Calculations on the Ti vacancy on Al-terminated L10 TiAl(111) (ideal surface with the energetically preferred termination) with PBEsol (remark: the same calculation in r2SCAN missed its lab check on pure metals' adatoms; its lowest form is 2 × Al vacancy plus Al on Ti's site plus Al adatom; uses lower magnetic states in which it wasn't relaxed; this ideal face wouldn't be stable in equilibrium) yield a migration barrier (along [1-10]) of 2.26 eV, a saddle-point energy relative to the unreconstructed defect (along [1-10]) of 1.32 eV, a migration barrier (across [1-10]) of 2.26 eV and a saddle-point energy relative to the unreconstructed defect (across [1-10]) of 1.32 eV.

Calculations on one impact of a neutral 8 eV He atom on bare W(100) (incident along the normal, on a line that passes 1.45 Å from W at the top and 1.35 Å from W 1.5 Å below the top, slab at 0 K, depths below the host's highest atom, negative above it) with r²SCAN molecular dynamics (remark: one trajectory, not a mean) yield a kinetic energy of the slab (at 0.7 fs) of 0.00 eV, a kinetic energy of the slab (at 4 fs) of 0.00 eV, a kinetic energy of the slab (at 7.3 fs) of 0.00 eV, a kinetic energy of the slab (at 10.8 fs) of 0.00 eV, a kinetic energy of the slab (at 14.5 fs) of 0.01 eV and a kinetic energy of the slab (at 15.3 fs) of 0.02 eV.

With r2SCAN, we obtain for an O atom (bonded to 1 Ga and 2 Zn; 3.41 Å from the defect) at interstitial H (charge -1; as H on metal; nearest metals Zn at 1.7 Å, Ga at 1.7 Å, Zn at 3.1 Å, Ga at 3.2 Å and Zn at 3.2 Å) in amorphous Ga-Zn mixed oxide with a molar Ga-to-Zn ratio of 5:1 (remark: not checked against measurements; a learned potential made the glass; usually not the lowest form at this charge; includes a lasting rearrangement of the glass; without the cell's charged background, about 0.2 eV higher per unit of positive charge; with the core hole its sign may differ) an initial-state O 1s binding-energy shift (relative to its element's mean in the defect-free film) of -0.69 eV and an initial-state O 1s binding-energy shift (relative to the same atom without the defect) of -0.09 eV.

Calculations on the removal of one surface atom as InF3(g) on originally adsorbate-free bixbyite In2O3(111) following oxygen-to-fluorine exchange (1.7 O removed per nm², 2 F added per O removed) (surface area of 1.78 nm² per cell) with HSE06//r²SCAN+rVV10 (remark: not checked against measurements; an upper bound) yield a removal energy (at the easiest site found, with any ligands taken from the surface) of 6.20 eV.

Calculations on Mo(CO)6 on amorphous HfO2 with 6.7 OH/nm² (non-dissociative adsorption, θ = 0.84 nm⁻²) with ωB97M-V//r²SCAN+rVV10 (remark: not checked against measurements; one small patch, and a learned potential made the glass) yield an adsorption energy (negative if bound) of -0.81 eV.

With B3LYP-D4/C-PCM with 12 explicit outer waters, we obtain for Fe(CN)(H2O)5²⁺ (aq) (octahedral, sextet, ligand bound by 1 C; ligand, in any protonation state: cyanide) (remark: a structure keeps a stray imaginary mode) a mean bond length from Fe to the ligand's C of 2.146 Å, a mean bond length from Fe to water of 2.051 Å, a number of hydrogen bonds donated to the outer waters of 10 and a number of hydrogen bonds accepted from the outer waters of 1.

Calculations on diffusion of interstitial vanadium in diamond-cubic germanium (space group Fd-3m) (path: the lowest for long-range travel, charge +2) with r2SCAN (remark: this method missed its lab check) yield a lowest principal value of the saddle's elastic dipole less the ground state's orientation average (positive if it expands the crystal) of 3.2 eV, a middle principal value of the saddle's elastic dipole less the ground state's orientation average (positive if it expands the crystal) of 3.2 eV and a highest principal value of the saddle's elastic dipole less the ground state's orientation average (positive if it expands the crystal) of 5.9 eV.

With r²SCAN+rVV10, we obtain for a surface O atom (bonded to 2 Si, and to Al of the adsorbate; 1.0 Å below the adsorbate-free surface's top heavy atom) beside intact adsorbed AlMe2(OiPr) on a-SiO2 with OH coverage of 4.1 nm⁻² (surface coverage 0.69 nm⁻²) (remark: one small patch, and a learned potential made the glass; the surface is metastable, as it has a lower form; at best metastable, as a reacted form is lower) a shortest bond length O-Si of 1.64 Å, a longest bond length O-Si of 1.97 Å and a bond length O-Al (to the adsorbate) of 1.82 Å.

Calculations on the gas-phase dissociative ionization e⁻ + TiF4(py) → TiF4 + pyridine⁺ + 2 e⁻ (py: pyridine) with B2GP-PLYP-D3(BJ)//ωB97X-D3(BJ) (remark: not checked against measurements) yield a thermochemical threshold energy at 0 K of 10.03 eV.

With PBE0-D3(BJ)//ωB97X-D3(BJ), we obtain for the product complex of the gas-phase reaction Hf(CH3)2Cp2 + SiH(OSiH3)3 → HfH(CH3)2Cp + Si(OSiH3)3(cyclo[CHCHCHCHCH]) (singlet; second reactant: a molecular model of a hydride; surface modeled: silica) (remark: not checked against measurements) an enthalpy at 298 K relative to the separated reactants of 102.6 kJ/mol.

With r²SCAN+rVV10, we obtain for rutile TiO2 with 2 Al for Ti and 1 O vacancy in 16 formula units (lowest arrangement found, (100) film clamped to the lattice of RuO2, space group P1) (remark: not checked against measurements; the rutile cell can't hold a distortion that may lower it) a strain energy relative to the stress-free cell of 91.1 meV per formula unit, a mean in-plane stress (positive if tensile) of 7.2 GPa, a strain imposed on the film's plane through the basal lattice constant (positive if tensile) of -2.24 % and a strain imposed on the film's plane through lattice constant c (positive if tensile) of 5.62 %.

With HSE06-D3(BJ)//r²SCAN+rVV10, we obtain for the reaction Al* + F* + HNMe2(g) → Al(NMe2)* + HF(g) at the added Al atom (originally bonded to 5 F) on α-AlF3(01-12) with one extra AlF3 formula unit (surface area of 1.92 nm² per cell) (remark: not checked against measurements) a reaction energy of the ligand's uptake of 0.32 eV.

With PBEsol, we obtain for B2 TiRu (r2SCAN lattice parameters and atomic positions) a mean Fermi velocity of 7.19 ×10⁵ m/s.

With r²SCAN ΔSCF on r²SCAN+rVV10 geometries, we obtain for an F atom (bonded to Si of the surface; one of 2 alike) of reacted XeF2 (split into Xe (with no bond to the surface) and 2 × F (on Si)) on clean Si(100)-p(2×2) with buckled dimers (surface coverage 0.85 nm⁻²) (remark: not checked against measurements; other products may be lower) a core-level F 1s binding-energy shift (relative to F bonded to Xe in gaseous XeF2) of -0.90 eV, an initial-state part of the F 1s shift (relative to F bonded to Xe in gaseous XeF2) of 0.34 eV and a final-state (screening) part of the F 1s shift (relative to F bonded to Xe in gaseous XeF2) of -1.24 eV.

Calculations on Pt-site Cr in free-standing 1T-PtSe2 single layer with HSE06 (remark: may be a broken-symmetry spin state; such sites, shapes and spins missed their lab check) yield a net spin moment (charge +1) of 1 μB.

Calculations on a Ge dangling bond (backed by two Si and one Ge) with added H near the interface of SiO2 on relaxed Si0.75Ge0.25(001) (at a depth of 0.9 Å in the Si0.75Ge0.25 from interface 1) with HSE06 (remark: one site in one model) yield a net spin moment (charge state 0) of 0.00 μB.

Calculations on gaseous Mo(NtBu)H⁺ (triplet, cation of: (tert-butylimido)hydridomolybdenum) with B2GP-PLYP-D3(BJ)//ωB97X-D3(BJ) (remark: the singlet is spin-contaminated, so the true gap is probably about twice this; spin-contaminated) yield an electronic energy of the singlet relative to the triplet of 0.01 eV.

Calculations on a complex of hydrogen with a Ge dangling bond (back-bonded to 2 Ge + 1 O) in the near-interface region of SiO2 on Ge(001) (located in Ge, interface 1 at a distance of 0.6 Å) with HSE06 (remark: one site in one model; shallow levels aren't counted; a lower structure may be missing) yield a stable charge across the gap of Ge of 0.00 e.

Calculations on Be-substituted rocksalt MgO (2 Be_Mg per 16-f.u. cell) (one quasi-random cell, (111) film at 0% biaxial strain, space group Cm) with HSE06 on r²SCAN+rVV10 geometries (remark: not checked against measurements) yield a computed band gap of 6.44 eV.

With HSE06 on r²SCAN+rVV10 geometries, we obtain for the fluorine impurity occupying the oxygen site at a head-to-tail 90° domain wall parallel to (101) in the tetragonal phase of PbTiO3 (+1 charge state, defect on the (0, 0.5, 0.5) site of the nonpolar parent phase's unit cell, one defect for every 89 Å² of wall) (remark: not checked against measurements; the periodic cell distorts the wall's potential step; uncorrected for its images' field, which can attract the wall) a binding energy to the wall (positive if they attract) of 0.045 eV and a size of its energy difference between the two domains of 0.010 eV.

Calculations on the reaction SiH4* → SiH3* + H* on Ni/Si-terminated NiSi(111) precovered with 1.9 acac per nm² (1.54 nm² cell, acac: acetylacetonate) with r²SCAN+rVV10//rev-vdW-DF2 (remark: the same calculation in rev-vdW-DF2 missed its lab check on clean surfaces' barriers) yield an activation barrier from the adsorbed reactant of 0.19 eV, a reverse activation barrier from the separately adsorbed products of 1.43 eV and an energy of the transition state relative to the gas-phase reactant of -0.14 eV.

Calculations on gaseous TeCl(OiPr) (name: chloro(isopropoxo)tellurium) with B2GP-PLYP-D3(BJ)//ωB97X-D3(BJ) (remark: not checked against measurements; the ion is at best metastable) yield an adiabatic ionization energy of 8.05 eV.

With PBEsol ΔSCF on r²SCAN geometries, we obtain for a complex of a vacant sulfur site and sulfur-site phosphorus in 2H-moly disulfide (2H polytype, at the measured lattice, charge -1, atom: Mo with 4 S at 2.37 to 2.39 Å and 1 P at 2.40 Å, 2.4 Å from the defect) (remark: such values missed their lab check, which had only other elements) a core-level Mo 3d binding-energy shift (relative to the perfect crystal) of -0.77 eV.

Calculations on cubic strontium titanium trioxide (space group Pm-3m) (cubic perovskite structure, in tension along [111], other stresses relaxed) with r2SCAN (remark: in r2SCAN the structure is unstable, or nearly so, even before it's strained; run without spin, though a magnetic state lies lower at the highest stress) yield a transverse strain (perpendicular to the load and to [1-10], at 15% tensile strain) of -2.8 %, a transverse strain (perpendicular to the load and to [1-10], at 17.5% tensile strain) of -3.2 %, a transverse strain (perpendicular to the load and to [1-10], at 20% tensile strain) of -3.5 %, a transverse strain (perpendicular to the load and to [1-10], at 22.5% tensile strain) of -3.8 %, a transverse strain (perpendicular to the load and to [1-10], at 25% tensile strain) of -4.0 % and a transverse strain (perpendicular to the load and to [1-10], at 27.5% tensile strain) of -4.2 %.

Calculations on rocksalt-structured AlN with 16.7% of its cation sites taken by Ca and 8.33% by Ta (0 GPa, Al36Ca8Ta4N48 quasirandom supercell, single configuration) with PBEsol (remark: the same calculation in HSE06 missed its lab check) yield a computed band gap (counting any defect levels) of 1.34 eV.

With r²SCAN+rVV10, we obtain for tetragonal (P42/nmc) ZrO2 with Sc on 6.25% of the cation sites and V on 6.25% of the cation sites (stress-free, one quasi-random Zr28Sc2V2O64 cell) (remark: the cell is held, and may deform if free) a mean Born effective charge of Sc of 4.12 e, a mean Born effective charge of Zr of 5.47 e, a mean Born effective charge of V of 4.88 e and a mean Born effective charge of O of -2.67 e.

With HSE06 on r²SCAN geometries, we obtain for an In atom (neighbours O at 2.14, 2.14, 2.19, 2.19, 2.25 and 2.29 Å; nearest metal Ga at 3.20 Å; 4.66 Å from the defect) at an O vacancy (charge +1; the missing O was bonded to 1 In and 2 Ga; nearest metals Ga at 1.8 Å, Ga at 2.1 Å, In at 2.6 Å, Ga at 3.3 Å and Zn at 3.6 Å) in amorphous In-Ga-Zn oxide (In:Ga:Zn = 3:2:1) (remark: not checked against measurements; a learned potential made the glass; it may ionize in a larger cell; this method's Ga and In couplings were 30 to 70% too small in two measured radicals; the isotropic part lacks core polarization; this form is never the stable one in HSE06) an isotropic ¹¹⁵In hyperfine coupling of 117 MHz, a principal ¹¹⁵In hyperfine value (smallest in size) of 115 MHz, a principal ¹¹⁵In hyperfine value (middle in size) of 115 MHz and a principal ¹¹⁵In hyperfine value (largest in size) of 121 MHz.

With harmonic transition-state theory on r²SCAN+rVV10//rev-vdW-DF2, we obtain for COOH* dissociation into CO* and OH* on the Co/Si-terminated CoSi2(110) surface (remark: the same calculation in rev-vdW-DF2 missed its lab check on barriers; the saddle is mainly another motion than the bond's breaking) a log10 of the forward rate constant in s⁻¹ (200 °C) of 3.0, a log10 of the forward rate constant in s⁻¹ (300 °C) of 4.9, a log10 of the forward rate constant in s⁻¹ (400 °C) of 6.2 and a log10 of the backward rate constant in s⁻¹ (300 °C, per site at unit coverages) of -6.5.

With HSE06, we obtain for an N vacancy near the interface of Al2O3 on Al0.25Ga0.75N(0001) (6.1 Å into the Al0.25Ga0.75N from interface 2, the N face, (000-1), of Al0.25Ga0.75N against Al2O3, total charge +2, reaction: H in the N vacancy → the vacancy + H on a nearby anion) (remark: one path at one site in one model; the products have a lower arrangement; not checked against measurements) a reverse barrier of 0.83 eV and a reaction energy (final less initial state) of 1.44 eV.

Calculations on the gas-phase reaction Mo(CO)5(OH2) → Mo(CO)4(OH2) + CO with PBE0-D3(BJ) (remark: this method missed its lab check) yield a bond dissociation enthalpy at 298 K of 148.6 kJ/mol and a reaction entropy at 298 K and 1 bar of 140 J/(mol K).

Calculations on phosphorus-site gallium in cubic indium monophosphide (space group F-43m) (total magnetization (μB): 1 for q = -1, 0 for q = -2) with HISS (remark: from an extrapolated curve; such barriers missed their lab check, and real ones can be far lower) yield a classical capture barrier from the configuration-coordinate curves (hole capture at charge -2) of 1.33 eV.

With RPBE on rescaled r²SCAN geometries, we obtain for a free-standing 0.23 nm thick (110) film of MoSi2 (space group I4/mmm) (1 atomic layer) (remark: not checked against measurements) an excess energy over the bulk crystal (0 K) of 1.559 eV/atom and an excess energy per nominal surface area (0 K) of 2.08 J/m².